DFT results

* OH adsorbed on TiN(111) terminated by a NH monolayer that continues the N sublattice, adsorbed as the whole molecule, 1.08 per square nanometre: RPBE (remark: not checked against measurements; an idealized termination; a bond of the surface opens) energy of adsorption, negative when adsorption is favorable -2.85 eV
* AlHMe2 adsorbed on amorphous Al2O3 with 7.2 OH per nm², adsorbed as the whole molecule, 0.90 per square nanometre: HSE06-D3//r2SCAN+rVV10 (remark: not checked against measurements; one small patch, and a learned potential made the glass; counts from the monomer, though the vapour can be largely dimers; the surface is metastable, as it has a lower form; a bond of the surface opens) energy of adsorption, negative when adsorption is favorable -2.19 eV
* N2 adsorbed on F-precovered Mo(110) with 10.7 F atoms per nm², lateral cell area: 1.12 nm²: optB88-vdW//rev-vdW-DF2 (remark: the same calculation in rev-vdW-DF2 missed its lab check on clean surfaces; the layer rearranges into a higher form than its reference, and a lower one may exist; the layer has a lower arrangement that the search missed) E_ad (negative = bound) -0.89 eV, ΔΔE_ads vs. clean surface (positive = weaker binding) 0.61 eV
* H2S adsorbed on diamond(111), with one H on each top C atom, coverage 1.14 per nm², intact: HSE06-D3//r2SCAN+rVV10 (remark: not checked against measurements) energy of adsorption, negative when adsorption is favorable -0.18 eV
* HNMe2 adsorbed on amorphous Si2N2O with 1.7 NH2, 3.4 OH and 3.4 NH per nm², adsorbed as the whole molecule, 0.85 per square nanometre: ωB97M-V//r2SCAN+rVV10 (remark: not checked against measurements; one small patch, and a learned potential made the glass; the surface is metastable, as it has a lower form) energy of adsorption, negative when adsorption is favorable -0.69 eV
* SiMe3(NMe2) adsorbed on Si0.5Ge0.5(100)-(2×1), with one H on each dimer atom, adsorbed as the whole molecule, 0.82 per square nanometre: RPA@PBEsol//r2SCAN+rVV10 (remark: not checked against measurements; one random arrangement of the alloy) energy of adsorption, negative when adsorption is favorable -0.33 eV
* N2O on CH3-terminated Si(111), all top-layer Si dangling bonds capped by CH3, adsorbed as the whole molecule, 0.87 per square nanometre: ωB97M-V//r2SCAN+rVV10 (remark: not checked against measurements; at best metastable, as a reacted form is lower in r2SCAN+rVV10) energy of adsorption, negative when adsorption is favorable -0.16 eV
* Mo(CO)6 adsorbed on dried amorphous SiO2, with strained, exposed Si and 1.4 free OH per nm², coverage 0.69 per nm², intact: CCSD(T)-corrected RPA+rSE//r2SCAN+rVV10 (remark: not checked against measurements; the cluster correction is less sure than usual; one small patch, and a learned potential made the glass; the surface is metastable, as it has a lower form) energy of adsorption, negative when adsorption is favorable -0.58 eV
* Si3H8 adsorbed on the (110) facet of tetragonal-phase MoSi2 terminated by molybdenum and silicon: r2SCAN+rVV10//rev-vdW-DF2 (remark: the same calculation in rev-vdW-DF2 missed its lab check; an adsorbate has partly split) E_ad (negative = bound) -3.41 eV, formation energy (reference species: SiH4(g), H2(g)) -3.23 eV
* BMe3 adsorbed on β-Si3N4(0001) with 6.0 NH2 and 6.0 NH per nm², adsorbed as the whole molecule, 0.67 per square nanometre: r2SCAN+rVV10 (remark: not checked against measurements) energy of adsorption, negative when adsorption is favorable -0.86 eV
* TiI4 adsorbed on Si-terminated C54-TiSi2(111) precovered with 17.6 Ti per nm², 1.36 nm² cell: r2SCAN+rVV10//rev-vdW-DF2 (remark: the same calculation in rev-vdW-DF2 missed its lab check on clean surfaces; an adsorbed state may be short-lived; it may split as it lands) E_ad (negative = bound) -6.71 eV
* HCOOH adsorbed on O-precovered Ru(0001) with 11.8 O atoms per nm², lateral cell area: 1.02 nm²: RPBE//rev-vdW-DF2 (remark: the same calculation in rev-vdW-DF2 missed its lab check on clean surfaces) E_ad (negative = bound) 0.14 eV, ΔΔE_ads vs. clean surface (positive = weaker binding) 0.32 eV
* CH3CH2CH2CH3 on the Ru/Si-terminated CsCl-type RuSi(110) surface: rev-vdW-DF2 (remark: this method missed its lab check) E_ad (negative = bound) -0.46 eV, formation energy (reference species: CH4(g), H2(g)) 1.50 eV
* HCl adsorbed on GaN(0001), with H on three in four of the top Ga atoms, adsorbed as the whole molecule, 0.95 per square nanometre: r2SCAN+rVV10 (remark: not checked against measurements; the slab has an unscreened polarization field; at best metastable, as a reacted form is lower in r2SCAN+rVV10) energy of adsorption, negative when adsorption is favorable -0.13 eV
* CH3OH/Mo3Si(110) (Si-terminated): optB88-vdW//rev-vdW-DF2 (remark: the same calculation in rev-vdW-DF2 missed its lab check) E_ad (negative = bound) -0.78 eV, formation energy (gas-phase references: CH4, H2O, H2) 0.37 eV
* HF on the fluorinated (111) surface of bixbyite In2O3 carrying 10.1 F atoms per nm², adsorbed as the whole molecule, 0.56 per square nanometre: rev-vdW-DF2//r2SCAN+rVV10 (remark: not checked against measurements; one of several forms of this termination) energy of adsorption, negative when adsorption is favorable -0.97 eV
* Si2H6 adsorbed on bare MgO(100), coverage 0.71 per nm², intact: RPBE-D3//r2SCAN+rVV10 (remark: not checked against measurements) energy of adsorption, negative when adsorption is favorable -0.70 eV
* Si3H8 adsorbed on the Si-terminated (111) face of CoSi2 after preadsorption of 6.3 CH2CHCH2 species per nm², lateral cell area: 1.12 nm²: rev-vdW-DF2 (remark: this method missed its lab check on clean surfaces; the surface itself rearranges; the search may have missed a lower arrangement of the layer) E_ad (negative = bound) -0.46 eV, ΔΔE_ads vs. clean surface (positive = weaker binding) 0.06 eV
* NH3 adsorbed on the clean Ti(0001) surface, adsorbed as the whole molecule, 0.84 per square nanometre: RPBE (remark: the same calculation in r2SCAN+rVV10 missed its lab check; the slab's magnetism is unchecked) energy of adsorption, negative when adsorption is favorable -0.66 eV
* MoF6 adsorbed on the clean W(110) surface, adsorbed as the whole molecule, 0.88 per square nanometre: r2SCAN+rVV10 (remark: this method missed its lab check; partly dissociated, with a bond stretched by over 18%; at best metastable, as a reacted form is lower in r2SCAN+rVV10) energy of adsorption, negative when adsorption is favorable -3.31 eV
* HCl adsorbed on fluorinated anatase TiO2(001), with 4.7 terminal F per nm², coverage 0.78 per nm², intact: RPBE-D3//r2SCAN+rVV10 (remark: not checked against measurements; the real surface's reconstruction is left out) energy of adsorption, negative when adsorption is favorable -0.14 eV
* HBr adsorption complex on an isolated two-dimensional WSe2 single layer, adsorbed as the whole molecule, 0.66 per square nanometre: HSE06-D3//r2SCAN+rVV10 (remark: not checked against measurements) energy of adsorption, negative when adsorption is favorable -0.30 eV
* atomic Cl adsorbed on bare monoclinic HfO2(-111), coverage 0.76 per nm²: HSE06-D3//r2SCAN+rVV10 (remark: not checked against measurements) energy of adsorption, negative when adsorption is favorable -1.58 eV, adsorption energy relative to ½ Cl2 -0.27 eV
* AlH2(CH2CHCH2)(ads) on RhAl(110) with Al/Rh termination: rev-vdW-DF2 (remark: this method missed its lab check) E_ad (negative = bound) -3.23 eV, E_form (ref. Al(s), CH4(g), H2(g)) 0.87 eV